Simulation summary

## the gas-phase reaction W(CO)5(NMe3) → W(CO)4(NMe3) + CO
a collision-limit estimate on CCSD(T)//PBE0-D3(BJ) results
remark: not checked against measurements
maximum possible log10 k∞ at 200 °C, k∞ in s⁻¹: 0.6
maximum possible log10 k∞ at 300 °C, k∞ in s⁻¹: 3.6
maximum possible log10 k∞ at 400 °C, k∞ in s⁻¹: 5.8

## gas-phase reaction ZnCpMe → ZnCp + Me
a collision-limit estimate on ωB97M-V//PBE0-D3(BJ) results
remark: not checked against measurements
maximum possible log10 k∞ at 200 °C, k∞ in s⁻¹: -15.9
maximum possible log10 k∞ at 300 °C, k∞ in s⁻¹: -10.0
maximum possible log10 k∞ at 400 °C, k∞ in s⁻¹: -5.8

## the gas-phase reaction Hf(vinyl)(OMe)3 → Hf(OMe)3 + vinyl
a collision-limit estimate on r2SCAN-D4//PBE0-D3(BJ) results
remark: not checked against measurements
maximum possible log10 k∞ at 200 °C, k∞ in s⁻¹: -17.0
maximum possible log10 k∞ at 300 °C, k∞ in s⁻¹: -10.6
maximum possible log10 k∞ at 400 °C, k∞ in s⁻¹: -6.1

## the gas-phase reaction In(allyl) → In + allyl
a collision-limit estimate on CCSD(T)//PBE0-D3(BJ) results
remark: not checked against measurements; spin-orbit coupling is treated only roughly; the program warned about an electronic state
maximum possible log10 k∞ at 300 °C, k∞ in s⁻¹: -0.8